Computed values

At the RPBE on r²SCAN geometries level, the recoil ejection of Hf from the surface of amorphous HfO2 with 6.7 OH per nm², then modified (OH replaced by Cl: 3.3 per nm²) (kick along the outward normal to the Hf atom, which has 5 Hf-O and 2 Hf-Cl bonds to the surface and lies 3.39 Å below the highest atom, 1.19 nm² cell at 0 K) (remark: not checked against measurements; a learned potential made the glass) shows an E<sub>removal</sub> (neutral Hf to infinite separation, unrelaxed) of 21.65 eV.